{"compound": "amorphous In-Ga-Zn oxide (In:Ga:Zn = 1:1:4)", "system": "O atom (of a hydroxyl; neighbours Zn at 1.96 Å (which has 4 O), Zn at 1.99 Å (5 O), In at 2.21 Å (4 O); H at 0.979 Å; 0.98 Å from the defect) at interstitial H (charge -1; as a hydroxyl; nearest metals Zn at 2.4 Å, Zn at 2.6 Å, Zn at 2.6 Å, Ga at 2.7 Å and In at 2.7 Å)", "method": "LAK ΔSCF on r2SCAN geometries", "remark": "a learned potential made the glass; the structure isn't a minimum in HSE06; it may ionize in a larger cell; metals trap two of the electrons, and in HSE06 such forms are almost never as stable as charge +1; without the cell's charged background, about 0.2 eV higher per unit of positive charge", "O 1s XPS binding energy shift vs. the mean over O atoms in the defect-free film [eV]": 0.50}
{"compound": "amorphous SiO2 with 2.1 OSiMe3 and 2.1 OH per nm²", "system": "O atom (in O4Ru; bonded to Ru; one of 2 alike) of reacted RuO4 (turned into CH3O4Ru (with CH3 from the slab, on Si)), coverage 0.69 per nm²", "method": "r2SCAN ΔSCF on r2SCAN+rVV10 geometries", "remark": "not checked against measurements; one small patch, and a learned potential made the glass; the surface is metastable, as it has a lower form; other products may be lower", "O 1s CLS vs. Ru-bonded O in gas-phase RuO₄ [eV]": -2.81, "initial-state contribution to the oxygen 1s chemical shift from oxygen bonded to ruthenium in RuO₄ vapour [eV]": -1.49, "O 1s core-level shift minus its initial-state part, relative to O bonded to Ru in gas-phase RuO₄ [eV]": -1.32}
{"compound": "InGaZnO₄", "space_group": "P2/m", "system": "Pt substituting for Ga, Ga and Zn ordered in rows, charge -1, atom: O with 2 Zn at 1.89 Å and 1 Ga at 1.90 Å, 2.7 Å from the defect", "method": "PBEsol ΔSCF on r2SCAN geometries", "remark": "such values missed their lab check", "O 1s core-level shift relative to the same site in the perfect crystal [eV]": -1.35, "O 1s core-level shift with respect to the site-averaged pristine bulk value [eV]": -1.26}